{"formula": "O-deficient site (V_O) with added N close to the a-Al₂O₃/a-InGaZnO₄ interface", "case": "0.4 Å into the amorphous Al2O3 from interface 2", "xc": "r2SCAN meta-GGA", "remark": "one site in one model; includes a wider rearrangement of the stack; an unsure charge correction; a lower structure may be missing; not checked against measurements", "passivation reaction energy at the midgap Fermi level of amorphous InGaZnO₄, chemical potential set by N₂ molecules (negative if exothermic) [eV]": 2.25, "passivation energy relative to NH₃ less 3/2 H₂, EF at midgap of amorphous InGaZnO₄ (negative if exothermic) [eV]": 3.24}
{"formula": "an O vacancy with added N near the interface of amorphous Al2O3 on amorphous InGa3Zn2O8", "case": "0.7 Å into the amorphous Al2O3 from interface 1", "xc": "r2SCAN meta-GGA", "remark": "one site in one model; a lower structure may be missing; includes a wider rearrangement of the stack; not checked against measurements", "passivation reaction energy at the midgap Fermi level of amorphous InGa₃Zn₂O₈, chemical potential set by N₂ molecules (negative if exothermic) [eV]": 2.79, "passivation energy relative to NH₃ less 3/2 H₂, EF at midgap of amorphous InGa₃Zn₂O₈ (negative if exothermic) [eV]": 3.78}
{"formula": "an O vacancy with added N near the interface of amorphous SiO2 on amorphous InGaZnO4 (model 2)", "case": "0.5 Å into the amorphous InGaZnO4 from interface 2", "xc": "HISS", "remark": "one site in one model; the defect moves or rebonds away from this site; a lower structure may be missing; includes a wider rearrangement of the stack; not checked against measurements", "passivation reaction energy at the midgap Fermi level of amorphous InGaZnO₄, chemical potential set by N₂ molecules (negative if exothermic) [eV]": 3.08, "passivation energy relative to NH₃ less 3/2 H₂, EF at midgap of amorphous InGaZnO₄ (negative if exothermic) [eV]": 4.31}
{"formula": "O-deficient site (V_O) with added N close to the a-HfO₂/a-InGa₃Zn₂O₈ interface", "case": "0.2 Å into the amorphous HfO2 from interface 1", "xc": "r2SCAN meta-GGA", "remark": "one site in one model; includes a wider rearrangement of the stack; a lower structure may be missing; the passivant doesn't stay bonded at the defect; not checked against measurements", "passivation reaction energy at the midgap Fermi level of amorphous InGa₃Zn₂O₈, chemical potential set by N₂ molecules (negative if exothermic) [eV]": 0.44, "passivation energy relative to NH₃ less 3/2 H₂, EF at midgap of amorphous InGa₃Zn₂O₈ (negative if exothermic) [eV]": 1.43}
{"formula": "O-deficient site (V_O) with added N close to the a-Al₂O₃/a-InGaZn₄O₇ interface", "case": "2.2 Å into the amorphous InGaZn4O7 from interface 1", "xc": "HSE06 hybrid DFT", "remark": "one site in one model; a lower structure may be missing; includes a wider rearrangement of the stack; not checked against measurements", "passivation reaction energy at the midgap Fermi level of amorphous InGaZn₄O₇, chemical potential set by N₂ molecules (negative if exothermic) [eV]": 1.90, "passivation energy relative to NH₃ less 3/2 H₂, EF at midgap of amorphous InGaZn₄O₇ (negative if exothermic) [eV]": 3.01}
{"formula": "O-deficient site (V_O) with added N close to the a-HfO₂/a-In₂O₃ interface", "case": "2.4 Å into the amorphous In2O3 from interface 1", "xc": "HSE06 hybrid DFT", "remark": "one site in one model; a lower structure may be missing; includes a wider rearrangement of the stack; not checked against measurements", "passivation reaction energy at the midgap Fermi level of amorphous In₂O₃, chemical potential set by N₂ molecules (negative if exothermic) [eV]": 1.32, "passivation energy relative to NH₃ less 3/2 H₂, EF at midgap of amorphous In₂O₃ (negative if exothermic) [eV]": 2.43}
{"formula": "near-interface O vacancy with N incorporated in an amorphous Al₂O₃/bixbyite In₂O₃(001) stack", "case": "7.3 Å into the bixbyite In2O3 from interface 1", "xc": "HSE06 hybrid DFT", "remark": "one site in one model; not checked against measurements", "reaction energy ΔE for passivation with a reservoir of N₂ molecules and the Fermi level in the middle of the bixbyite In₂O₃ band gap (exothermic if ΔE < 0) [eV]": 3.29, "passivation reaction energy (negative if exothermic) from NH3, releasing 3/2 H2 (Fermi level at mid-gap of bixbyite In2O3) [eV]": 4.41}